Computed values

compound & space group & system & method & remark & γ_surf [J/m²] \\
\hline
Al2 Ca3 Ga1 Sb1 & #44 & (100) slab, 8.6-Å-thick slab & r2SCAN+D3(BJ)-ATM & doubtful: it includes the strain energy of another functional's geometry & 0.89 \\
ordered Hf0.5Ti1.5N & #38 & (010) slab, 7.0-Å-thick slab & PBE & doubtful: it includes the strain energy of another functional's geometry & 2.18 \\
N3 Nb1 Ta2 & #190 & (10-10) slab, 4.5-Å-thick slab & r²SCAN & doubtful: it includes the strain energy of another functional's geometry & 3.38 \\
Co1 Si1 Ti1 & #189 & (10-10) slab, 20.6-Å-thick slab & CHGNet 0.3.0 (machine-learned potential) & - & 1.75 \\
C1 N2 Ta3 & #38 & (010) slab, 4.5-Å-thick slab & r²SCAN & - & 3.70 \\
epsilon-Cu3Sn & Pmmn & (100) surface, 8.5 Å film & r²SCAN & doubtful: it includes the strain energy of another functional's geometry & 0.95 \\
α-CdSO4 & - & (100) slab, 9.8-Å-thick slab & SevenNet-0 (machine-learned potential) & - & 0.30 \\
ordered In0.2Ga0.4Al0.4As & #160 & (11-20) slab, 6.2-Å-thick slab & PET-MAD-S 1.6+D3(BJ) (machine-learned potential) & - & 0.88 \\